Simulation summary

tetragonal Nb2NiLaO7Br [P4/mmm] by r²SCAN -> calculated band gap 0.00 eV
trigonal Cd6SeTe5 [P3m1] by r²SCAN50 -> calculated band gap 3.53 eV